Calculated properties

## Cu2HfSe2Te [C2/m], (110) surface, 11.5 Å film
DFT-PBEsol results
E_vac − E_VBM: 5.3 eV

## Sn3S4Se2 [#12], two-dimensional (2D) nanosheet, 2-layer-thick film
DFT (LDA) results
E_vac − E_VBM: 6.2 eV